Simulation summary

compound & case & method & remark & result \\
\hline
amorphous In2O3 (a-In2O3) & O atom (neighbours In at 2.13 Å (which has 6 O), In at 2.15 Å (6 O), In at 2.21 Å (6 O), In at 2.46 Å (6 O)), quenched sample no. 7, free of defects, convolved with a 1 eV broadening function, energies calibrated on the observed peak of ZnO & r2SCAN with a full core hole & not checked against measurements; a learned potential made the glass & absolute height of the 1st of 3 peaks in the oxygen K-edge absorption spectrum 1.15 Mb; oxygen K-edge photoabsorption cross section at peak 2 of 3 0.88 Mb; σ_peak (O K-edge XAS, peak 3 of 3) 0.32 Mb \\
individual cobalt adatom on the surface of monolayer 1T-ZrS2 & - & transition-state theory on rev-vdW-DF2 with r2SCAN+rVV10's prefactor & the same calculation in r2SCAN+rVV10 missed its lab check on barriers & hopping rate per path in the easiest direction at 25 °C 2e-06 s⁻¹; hopping rate per path in the easiest direction at 100 °C 0.010 s⁻¹; hopping rate per path in the easiest direction at 250 °C 170 s⁻¹; hopping rate per path in the easiest direction at 400 °C 37000 s⁻¹ \\
short-circuited ZrB2/wz-Al0.75Y0.25N/ZrB2 heterostructure (Zr-terminated electrodes, all layers (0001)-oriented) & 8 cation planes thick, ordered alloy with zigzag chains of the rarer cation, AlB2-type ZrB2 strained to fit the film, abrupt single-domain model, at the interface that the polarization points away from & r2SCAN+rVV10 & not checked against measurements; the electrode is strained by up to 5.6% & number of contacts per unit area between film Y and electrode Zr atoms 8.1 per nm²; minimum d(Y–Zr) across the interface (film Y, electrode Zr) 3.15 Å; average Y(film)–Zr(electrode) contact distance 3.21 Å \\
threefold-coordinated Si atom with one dangling bond and three Si neighbours, near the interface between SiO2 and Si(001) (model no. 3) & 0.8 Å into the Si from interface 2, total charge 0, reaction: Si• + NH3 → Si-NH2 + H & r2SCAN+rVV10 & one path at one site in one model; the bonds that change differ from those named; the released atom ends up bonded, not free; the products have a lower arrangement; not checked against measurements & FS energy referenced to the separated reactants, neutral dangling bond and gas-phase NH3 0.19 eV \\